DFT results

Crystal, Case, Method, "Interatomic distance d_N–C from the defect N, averaged over 3 adjacent C atoms [angstrom]"
diamond (C), "N substitutional (N_C), charge state -1, C_3v symmetry", HSE06 at r2SCAN's lattice, 1.438